Simulation summary

Formula; Space group; Theory; Remark; Alloy formation enthalpy from the C2/m parent compounds HfZrSSe₃ and HfTiSSe₃ [meV/atom]
Hf₂ZrTiS₂Se₆; Cm; PET-OMat-S (machine-learned potential); doubtful: it includes the strain energy of another functional's geometry; 2.941